formula, symmetry, system, functional, result
chromium antimony trisulfide, -, "atomically thin sheet, biaxial in-plane strain ε = +2.4%", PBEsol, mean nearest-neighbour distance 2.400 Å; thickness between the outermost atoms 6.011 Å; shortest S–neighbor distance in the first coordination shell 2.205 Å; longest S bond length in the first coordination shell 2.642 Å
BiHgLi2, F-43m, -, AM05, mean atomic volume 22.0 Å³/atom
Sr2PbSnF8, P4mm, -, PBE+D3(BJ), mh* (harmonic average over directions) 2.250 m₀
O6Pt3Zn, Cmmm, "ε_[100] = +1.5%, uniaxial", PBEsol, strain energy 1.987 meV per atom; uniaxial stress σ (positive in tension) 3.999 GPa